Simulation summary

GLLB-SC run on ZnCdMgSe₃ (#186) finished: electron effective mass = 0.14 m_e
rev-vdW-DF2 run on eriochalcite (H₄CuO₂Cl₂), under 7.5 GPa (remark: doubtful: the gap is so narrow that the bands may be inverted) finished: electron effective mass = 1.29 m_e
DFT-PBEsol run on Al₂InScO₆ (#8) finished: electron effective mass = 0.35 m_e
r²SCAN+D3(BJ) run on BiTe₂Cl₄ (#2) (remark: doubtful) finished: electron effective mass = 2.58 m_e
DFT-PBEsol run on GaKBr₆ (#1), uniaxial strain ∥ [001]: -3% (remark: doubtful) finished: electron effective mass = 2.22 m_e
DFT-PBEsol run on Cd₄ZnSe₂Te₃ (#8) finished: electron effective mass = 0.05 m_e
DFT-PBEsol run on CdMoSr₂O₆ (#225) finished: electron effective mass = 2.02 m_e
MVS run on Al₆Si₅ (#167), uniaxial strain ∥ [0001]: +1% finished: electron effective mass = 0.51 m_e